Calculated properties

| Crystal | Symmetry | Functional | Remark | Highest zone-center phonon [cm⁻¹] |
|---|---|---|---|---|
| AlB2-type WB2 | P6/mmm | MACE-MPA-0 (machine-learned potential) | without LO-TO splitting | 822 |